First-principles data

Ga2TaNbO8 (Cm) by r2SCAN+D3(BJ) (remark: doubtful: it includes the strain energy of another functional's geometry) → energy relative to the composition-weighted average of GaNbO4 and GaTaO4 in their C2/m forms 0.148 meV per atom